Q: What does DFT (r2SCAN) give for Zr at the Cu(111)/TiN(111) coincidence interface with N-terminated TiN (substitutional on Cu (0.5 Å from the interface plane, one solute per 0.66 nm²), 4:3 commensurate cells, misorientation 30°, TiN strains -2.4% and -2.4%) (remark: not checked against measurements; an idealized interface, with no sites tried inside the TiN; the two sides sheared, so it depends on the coverage)?
A: The solute binding energy relative to a substitutional site in bulk Cu, negative if bound is -2.65 eV.

Q: What does RPBE on r2SCAN+rVV10 geometries give for one magnesium atom on free-standing monolayer 1H-MoSe2 with a vacancy of one molybdenum and all its six selenium neighbours (remark: the same calculation in r2SCAN+rVV10 missed its lab check; the empty opening is metastable)?
A: The E_bind at the most favourable binding site, free-atom reference, positive when bound is 3.44 eV and the ΔE at the most stable site, relative to an adatom on the defect-free sheet is -3.43 eV.

Q: What does DFT (r2SCAN) give for a free-standing (100) slab, 0.75 nm thick, of cubic ruthenium aluminide (space group Pm-3m, cubic) (ordered array of 5.6 oxygen adatoms per nm² on the upper face of 5 atomic layers ending in aluminum on both sides)?
A: The adsorption height of O relative to the highest film atom is 0.88 Å and the shortest O–Al adsorbate–substrate distance is 1.83 Å.

Task: estimate the rev-vdW-DF2 result for an ordered monolayer of the thiol C11H24S (R-SH → RS* + H*, R = undecyl, H* on a surface anion) on (-111) face of bare monoclinic HfO2 (coverage 2.29 molecules nm⁻², 1 per surface cell) (remark: this kind of calculation missed its lab check; such changes were mostly too negative).
Answer: vacuum level shift ΔE_vac on coating, excluding band bending -0.80 eV

Task: estimate the optB88-vdW//rev-vdW-DF2 result for H atom transfer from adsorbed CH3CN to the Si-terminated CoSi2(111) surface, leaving CH2CN* (remark: the same calculation in rev-vdW-DF2 missed its lab check).
Answer: barrier height from the adsorbed reactant to the transition state 1.47 eV and transition-state energy referenced to the vapour-phase reactant 0.29 eV

Task: estimate the ωB97X-D3(BJ) result for the reactant-side complex (gas-phase protolysis, IrF6 + HI → IrF5I + HF) (spin quartet).
Answer: hydrogen–fluorine distance for the bond that the reaction forms 2.61 Å and H-F Mayer bond order (bond formed by the reaction) 0.00

Q: What does HSE06-D3//r2SCAN+rVV10 give for AlCl3 on α-quartz SiO2(0001) with 9.7 F per nm² (not dissociated, surface concentration 0.70E14 cm-2) (remark: not checked against measurements)?
A: The E_ads (vs. ½ Al2Cl6) is 0.03 eV.

Task: estimate the ωB97X-D3(BJ) result for gaseous AlCl2Br⁺ (doublet, cation of: bromodichloroaluminium).
Answer: mode 1 harmonic frequency (6 modes sorted low to high) 92 cm-1, mode 2 harmonic frequency (6 modes sorted low to high) 141 cm-1, mode 3 harmonic frequency (6 modes sorted low to high) 147 cm-1, mode 4 harmonic frequency (6 modes sorted low to high) 297 cm-1, mode 5 harmonic frequency (6 modes sorted low to high) 435 cm-1 and mode 6 harmonic frequency (6 modes sorted low to high) 736 cm-1

Task: estimate the DFT (r2SCAN) result for wurtzite AlN with Zn on 16.7% of the cation sites and Zr on 16.7% of the cation sites ((0001) film at +3% biaxial strain, one quasi-random Al32Zn8Zr8N48 cell) (remark: not checked against measurements).
Answer: a-axis lattice parameter 3.322 Å and unit-cell dimension along the c axis 4.925 Å

Task: estimate the r2SCAN ΔSCF on HSE06 geometries result for an N atom (bonded to 3 Si at 1.74 to 1.78 Å; 2.9 Å from the defect's centre; 4.2 Å into the amorphous Si3N4 from the interface at the Ga face (0001) of GaN) at an N vacancy (charge 0; spin moment 1 μB; 5.1 Å into the amorphous Si3N4 from the interface at the Ga face (0001) of GaN) in a stack of Si3N4 on the polar faces of GaN (remark: atoms' shifts narrowly missed their lab check; one small model of the interface; the mean of any spin-split line; includes a wider rearrangement of the stack; atoms move off their sites; includes this model's interface dipole).
Answer: ΔEB(N 1s) with respect to the mean EB inside the GaN without the defect 0.08 eV

Task: estimate the ωB97M-V//ωB97X-D3(BJ) result for gaseous GeCl2(OiPr) (name: dichloro(isopropoxo)germanium) (remark: not checked against measurements; the ion is at best metastable).
Answer: adiabatic ionisation energy 7.83 eV

Task: estimate the DFT (r2SCAN) result for an O atom (bonded to 4 In; 2.73 Å from the defect) at interstitial H (charge -1; as H on metal; nearest metals Zn at 1.7 Å, In at 1.8 Å, In at 3.1 Å, Zn at 3.1 Å and In at 3.3 Å) in amorphous In-Zn-O with In:Zn = 1:1 (remark: such values missed their lab check; a learned potential made the glass; usually not the lowest form at this charge; includes a lasting rearrangement of the glass).
Answer: ¹⁷O quadrupolar coupling constant C_Q -2.58 MHz and asymmetry ηQ of the quadrupole coupling tensor 0.64